Crystal, Space group, Functional, Elastic Debye temperature θD [K]
Pd2AgAl, P4/mmm, r²SCAN, 316.9
SrCaCdAsSb, Cmc2₁, PET-OMat-S (machine-learned potential), 224.6
WC-type MoN, P-6m2, r²SCAN, 687.3
AlInSi₂O₇, C2, PET-OMAD-S (machine-learned potential), 605.5
ZrSi₂C₃, Imm2, GGA-PBEsol, 543.0
Hf₂MoRu, P4/mmm, GGA-PBEsol, 299.9
Sn5Se6, C2/m, GGA-PBEsol, 203.1
NbGe2, Fddd, GGA-PBEsol, 441.8
ordered Ga₀.₅Al₀.₅As, Pmm2, PET-OMAD-S (machine-learned potential), 333.8
La₄PAsBiSb, P2/m, GGA-PBEsol, 240.8
Hf2InB2, Cmmm, HSE, 392.0
HfZrO, P3m1, GGA-PBEsol, 413.9
Cu₂CaSiS₄, I-42m, GGA-PBEsol, 266.4
ordered K₀.₂₅Na₀.₂₅Li₀.₅BeSb₀.₅P₀.₅, Cm, GGA-PBEsol, 362.0
ordered Ba₀.₅Ca₀.₅Ag₂Si₂, Cmmm, HSE, 327.6
Sc₂O₂Se, P-3m1, GGA-PBEsol, 545.4
Ag₈BC₃, Pm-3m, PET-OMAD-S (machine-learned potential), 277.8
Cs₂OsO₂F₄, C2/m, GGA-PBEsol, 170.0
CdHfN2, I41/amd, GGA-PBEsol, 419.0
NaYBi₂O₆, R3, GGA-PBEsol, 337.8
Ti₂Ru₃P₂, R3m, GGA-PBEsol, 458.9
Pb2CdS2Se, P-3m1, GGA-PBEsol, 208.9
LaScAg₂F₈, I4/mmm, BLYP, 320.0
ordered Y₃Zn₂In₀.₅Ga₀.₅, C2/m, GGA-PBEsol, 291.0
In₂AlPSb₂, I-4m2, GGA-PBEsol, 247.4
ordered MgHf₀.₅Zr₀.₅N₂, P2/m, GGA-PBEsol, 649.0
ordered Mg₀.₂Hg₀.₄Zn₀.₄Se, Imm2, GGA-PBEsol, 196.8
ordered Ti₀.₅Zr₀.₅O₂, Pmc2₁, GGA-PBEsol, 336.0
BSiPN₄, R3, PBEsol+D3, 822.5
Sc₂PtPd, P4/mmm, GGA-PBEsol, 257.7
PbCd3Se2Te2, Cm, r²SCAN, 122.4
TaRuCu2, I4/mmm, GGA-PBEsol, 347.0